Mn12Al3Ga (space group Im-3m) by GGA-PBEsol → DOS within ~0.4 eV of EF 1.364 states/eV per atom, spin polarization near the Fermi level 39.19 %, highest spin moment of any atom 1.494 μB, E_MCA (positive: easy axis, negative: easy plane) 0.000 meV atom⁻¹, magneto-crystalline anisotropy energy (MAE) per volume (positive values favour an easy axis) 0.000 MJ/m³, orbital contribution to the magnetic moment of the most magnetic element 0.009 μB
Sc4Rh2PtGa (space group R-3m) by vdW-DF-cx → DOS within ~0.4 eV of EF 0.577 states/eV per atom
Sr2Ir4InGe3 (space group P-4m2), neutral V_Ir defect (site 2 of 3), 30 atoms per supercell by r²SCAN → DOS within ~0.4 eV of EF 0.439 states/eV per atom
PdAu12Ag3 (space group P4/mmm), neutral Au-on-Ag antisite (site 2 of 2), 32-atom cell by AM05 → DOS within ~0.4 eV of EF 0.305 states/eV per atom
RuCo5Al6 (space group C2/m), Ni_Co defect (site 1 of 3), 1 of 15 replaced by BEEF-vdW → DOS within ~0.4 eV of EF 0.354 states/eV per atom
Sc2CoRh3Sn2 (space group Fmmm) by GGA-PBEsol → DOS within ~0.4 eV of EF 0.622 states/eV per atom, polycrystalline shear modulus in the Voigt-Reuss-Hill approximation 61.10 GPa, Young's modulus (Voigt–Reuss–Hill average) 163.3 GPa, maximum phonon frequency at Γ (simulation cell) 270.6 cm⁻¹, alloy formation enthalpy from the P4/mmm parent compounds ScCo2Sn and ScRh2Sn 14.74 meV atom⁻¹, νH 0.337
YAg2Al (space group Fm-3m), Au substituting for Ag, 1 in 32 by r2SCAN+D3(BJ)+SOC (remark: doubtful: the k-mesh, or the interpolation on it, may be too coarse) → DOS within ~0.4 eV of EF 0.428 states/eV per atom
Mg6LaSc (space group P4/mmm), W_Sc defect, 1 of 4 replaced by rMS-RPBEl → DOS within ~0.4 eV of EF 0.606 states/eV per atom